When Ti3AlN(111) (Pm-3m) on top of Ba5Ta4O15(0001) (P-3m1) is calculated with r²SCAN+rVV10, the shortest film–substrate distance is 1.97 Å and the dipole potential step across the interface is 2.78 eV. We ran r²SCAN+rVV10 on LaB6(111) (Pm-3m) on top of Ca3VN3(010) (Cmcm) and found that its shortest film–substrate distance is 2.51 Å and its dipole potential step across the interface is 1.66 eV. When Cr3C(011) (Pnma) on top of Cu2HgGeS4(110) (I-42m) is calculated with r²SCAN+rVV10, the shortest film–substrate distance is 2.19 Å and the dipole potential step across the interface is -1.12 eV. We ran r²SCAN+rVV10 on PtGe2(010) (Pnnm) on top of Ba3P4(010) (Fdd2) and found that its shortest film–substrate distance is 2.32 Å and its dipole potential step across the interface is 1.92 eV.